Relaxed structures from a DFT study of the reaction H2* → 2 H* on Si-terminated C54-TiSi2(111) precovered with 10.3 Cl per nm²

They can include metastable forms and reference structures, such as a clean host or a free molecule. Learned potentials proposed many of the starting structures, and made any amorphous part.

A slab (Cl14Si48Ti24), relaxed in rev-vdW-DF2 with the first 30 atoms held:
86
Lattice="11.8869 0 0 -3.2621 11.4608 0 0 0 22.5" pbc="T T F"
Si 0.07 2.651 6
Si 6.014 2.651 6
Si 2.945 6.471 6
Si 8.889 6.471 6
Si -0.123 10.292 6
Si 5.82 10.292 6
Si 3.042 1.896 6.934
Si 8.986 1.896 6.934
Si -0.026 5.716 6.934
Si 5.917 5.716 6.934
Si 2.849 9.536 6.934
Si 8.792 9.536 6.934
Ti 5.072 0.384 7.256
Ti 11.016 0.384 7.256
Ti 2.004 4.204 7.256
Ti 7.947 4.204 7.256
Ti -1.065 8.024 7.256
Ti 4.879 8.024 7.256
Ti -0.968 3.448 8.19
Ti 4.975 3.448 8.19
Ti 1.907 7.269 8.19
Ti 7.85 7.269 8.19
Ti -1.162 11.089 8.19
Ti 4.782 11.089 8.19
Si 1.062 1.936 8.512
Si 7.005 1.936 8.512
Si 3.937 5.757 8.512
Si 9.88 5.757 8.512
Si 0.868 9.577 8.512
Si 6.812 9.577 8.512
Si 9.956 1.202 9.41
Si 0.949 5.027 9.4
Si 6.881 5.004 9.448
Si -2.136 8.861 9.431
Si 3.969 1.205 9.459
Si 3.781 8.835 9.457
Si -0.199 7.272 9.639
Si 2.909 3.479 9.671
Si 8.889 3.457 9.715
Si 5.787 7.257 9.677
Si 2.695 11.137 9.684
Si 8.631 11.103 9.696
Si -0.029 2.663 10.559
Si -0.242 10.292 10.576
Si 2.859 6.482 10.664
Si 8.837 6.526 10.655
Si 5.747 10.338 10.71
Si 6.032 2.732 10.783
Ti -1.059 4.966 10.967
Ti 7.701 8.748 10.953
Ti 8.075 1.225 11.074
Ti 4.863 5.025 11.107
Ti 2.005 1.156 11.209
Ti 1.833 8.851 11.26
Ti 4.722 8.011 11.836
Ti 4.87 0.381 11.909
Ti 1.798 4.195 11.863
Si 0.74 6.502 11.889
Ti -1.232 8.009 11.917
Ti 10.901 0.379 11.964
Si 3.931 2.804 11.953
Ti 7.962 4.164 11.989
Si 6.824 6.389 11.973
Si -2.333 10.229 12.104
Si 3.716 10.523 12.059
Si 10.09 2.777 12.233
Si 0.448 2.392 13.13
Si 6.656 1.686 13.173
Si 0.285 9.61 13.249
Si 9.7 5.543 13.306
Cl 6.71 8.164 13.339
Cl 2.98 8.006 13.415
Cl 3.028 0.356 13.553
Si 8.879 0.769 13.622
Si 4.301 4.93 13.778
Cl 2.052 5.168 14.119
Cl 9.658 7.583 14.12
Cl 8.458 10.727 14.063
Cl 7.151 3.63 14.219
Cl 4.638 10.38 14.376
Cl 4.154 3.103 14.923
Cl -1.327 4.795 15.065
Cl 0.798 2.177 15.19
Cl 4.99 6.159 15.35
Cl 0.654 9.32 15.289
Cl 9.333 1.527 15.506
